{"compound": "Ti4WIn3 intermetallic", "space_group": "P4/mmm, no. 123", "system": "neutral In-on-W antisite defect, supercell size: 32 atoms, reference: pure elements", "method": "DFT (LDA)", "remark": "doubtful: it includes the strain energy of another functional's geometry", "defect formation enthalpy ΔHf [eV]": 0.12}
{"compound": "rubidium potassium zinc germanide (Rb3KZn2Ge2)", "space_group": "Pm, no. 6", "system": "neutral H interstitial, supercell size: 32 atoms, reference: pure elements", "method": "PET-OMat-S (machine-learned potential)", "defect formation enthalpy ΔHf [eV]": 0.18}
{"compound": "FeCoNi4S8", "space_group": "I-4m2", "system": "neutral Co interstitial, 28-atom cell, from the pure elements", "method": "OFR2", "remark": "doubtful: it includes the strain energy of another functional's geometry", "defect formation enthalpy ΔHf [eV]": 0.22}
{"compound": "zirconium rhodium antimonide (ZrRh8Sb2)", "space_group": "Immm, no. 71", "system": "neutral vacant Sb site, supercell size: 33 atoms, reference: pure elements", "method": "DFT-HSE06", "remark": "doubtful: it includes the strain energy of another functional's geometry", "defect formation enthalpy ΔHf [eV]": 5.16}
{"compound": "MgCdZn3O5", "space_group": "Cm", "system": "neutral Cd-on-Zn antisite (site 3 of 3), 30-atom cell, from the pure elements", "method": "AM05", "remark": "doubtful: it includes the strain energy of another functional's geometry", "defect formation enthalpy ΔHf [eV]": 1.05}
{"compound": "Ga2GeBi", "space_group": "I-42d, no. 122", "system": "neutral vacant Ge site, supercell size: 32 atoms, reference: pure elements", "method": "DFT (LDA)", "remark": "doubtful: it includes the strain energy of another functional's geometry", "defect formation enthalpy ΔHf [eV]": 2.08}
{"compound": "Ti6TaSiC4", "space_group": "P-6m2, no. 187", "system": "neutral vacant Ta site, supercell size: 48 atoms, reference: pure elements", "method": "DFT-HSE06", "remark": "doubtful: it includes the strain energy of another functional's geometry", "defect formation enthalpy ΔHf [eV]": 2.56}
{"compound": "BaSrHgSn intermetallic", "space_group": "F-43m, no. 216", "system": "neutral Ba-on-Hg antisite defect, supercell size: 32 atoms, reference: pure elements", "method": "r2SCAN+rVV10", "defect formation enthalpy ΔHf [eV]": 1.16}
{"compound": "Bi2Sb2Se3Te3", "system": "neutral Bi-on-Te antisite defect (3-fold site) in a sheet, supercell size: 20 atoms, reference: pure elements", "method": "DFT (LDA)", "remark": "doubtful: it includes the strain energy of another functional's geometry", "defect formation enthalpy ΔHf [eV]": 1.45}
{"compound": "vanadium selenide (V2Se3)", "system": "neutral vacant Se site (site 3 of 3) in a sheet, V-rich environment, 30 atoms per supercell", "method": "r2SCAN+SOC", "remark": "doubtful: it includes the strain energy of another functional's geometry", "defect formation enthalpy ΔHf [eV]": 0.33}
{"compound": "lead cadmium sulfide (Pb2CdS3)", "space_group": "Immm, no. 71", "system": "neutral vacant Pb site, supercell size: 30 atoms, reference: pure elements", "method": "DFT-PBEsol", "defect formation enthalpy ΔHf [eV]": 1.98}
{"compound": "niobium tin sulfide (Nb6SnS8)", "space_group": "P-3, no. 147", "system": "neutral vacant S site (6-fold site), supercell size: 30 atoms, reference: pure elements", "method": "DFT-r2SCAN", "defect formation enthalpy ΔHf [eV]": 3.37}
{"compound": "lanthanum aluminum silicide (LaAl2Si2)", "space_group": "I4/mmm, no. 139", "system": "neutral vacant Al site, supercell size: 45 atoms, reference: pure elements", "method": "r2SCAN+SOC", "remark": "doubtful", "defect formation enthalpy ΔHf [eV]": -0.14}
{"compound": "Mg4Au3Bi intermetallic", "space_group": "R-3m, no. 166", "system": "neutral C interstitial, supercell size: 32 atoms, reference: pure elements", "method": "DFT-HSE06", "remark": "doubtful: it includes the strain energy of another functional's geometry", "defect formation enthalpy ΔHf [eV]": 3.11}
{"compound": "rubidium arsenide (Rb2As3)", "space_group": "Fmmm, no. 69", "system": "neutral O interstitial, Rb-rich environment, 30 atoms per supercell", "method": "r2SCAN+D4", "defect formation enthalpy ΔHf [eV]": -2.01}
{"compound": "beryllium cadmium zinc telluride (BeCdZnTe3)", "space_group": "P3m1, no. 156", "system": "neutral Te-on-Cd antisite defect, supercell size: 24 atoms, reference: pure elements", "method": "DFT-HSE06", "defect formation enthalpy ΔHf [eV]": 2.69}